First-principles data

ordered Mg0.5Zn0.5Se in P3m1 ((0001) in-plane biaxial strain of -1.5%) was studied in HSE06@PBE, where its calculated band gap equals 2.70 eV.

Within GW (G₀W₀@LDA), t-ZrO2 is found to have a calculated band gap of 5.75 eV. As measured, it has a band gap of 5.8 eV (tetragonal).

Within PBE+D3(BJ), ordered CdSe0.75S0.25 in P-43m is found to have a calculated band gap of 0.87 eV.

WTaC in R3m was studied in PW91, where its calculated band gap equals 0.00 eV.